Calculated properties

Task: estimate the r2SCAN meta-GGA result for tetragonal Pd5 Si1 Ta1 [P4/mmm].
Answer: C33 286.3 GPa, C44 59.12 GPa, Hill-averaged Poisson ratio 0.374, longitudinal wave velocity of the polycrystalline aggregate 4.896 km/s, polycrystalline transverse sound velocity 2.194 km/s and elastic Debye temperature θ_D 297.1 K

Task: estimate the HSE06 hybrid DFT result for NbAgSi2 [P4/nmm].
Answer: C33 233.0 GPa, C44 83.33 GPa, Hill-averaged Poisson ratio 0.276, longitudinal wave velocity of the polycrystalline aggregate 6.237 km/s, polycrystalline transverse sound velocity 3.470 km/s and elastic Debye temperature θ_D 461.9 K

Q: What does DFT (PBEsol) give for tetragonal Fe3 Hf4 Rh1 [P4/mmm]?
A: The C33 is 280.8 GPa, the C44 is 63.58 GPa, the maximum local spin moment is 0.552 μB, the Hill-averaged Poisson ratio is 0.337, the longitudinal wave velocity of the polycrystalline aggregate is 4.560 km/s and the polycrystalline transverse sound velocity is 2.263 km/s.

Task: estimate the DFT (PBEsol) result for NaHf2N3 [P-3m1].
Answer: C33 213.0 GPa, C44 52.82 GPa, Hill-averaged Poisson ratio 0.237, longitudinal wave velocity of the polycrystalline aggregate 5.336 km/s, polycrystalline transverse sound velocity 3.134 km/s and elastic Debye temperature θ_D 445.4 K